Calculated properties

Within DFT (r2SCAN), the (112) tetragonal Zr3SnO8 surface [#121] (O termination above O and 2 O, from the bulk band edges) is found to have an ionization potential of 7.5 eV.